Ir4Ni3Ag in P-4m2 by DFT (PBEsol) => electronic DOS in a window of about ±0.2 eV centered on the Fermi energy 1.141 states/eV per atom
Na₂H₄ScO₄Cl in P4/nmm, No. 129 by EV93 => relative permittivity εr (electronic contribution, averaged over directions) 2.420, zero-frequency electronic refractive index (directional average) 1.556, refractive index difference ne − no -0.033
AgCuCdSiTe₄ in I-4, No. 82 by DFT (PBEsol) => atomic volume 29.0 Å3/atom
Mg2Zn2SeTe3 in P-4m2 by DFT (PBEsol) => atomic volume 29.0 Å3/atom